DFT results

Formula  Space group  experiment  Theory  Electronic permittivity by r2SCAN
AgInTe2  I-42d, no. 122  electronic permittivity 6.48 (300 K, E perpendicular to [111])  r2SCAN meta-GGA  9.75
LiAlGeTe4  I-4  -  r2SCAN meta-GGA  8.08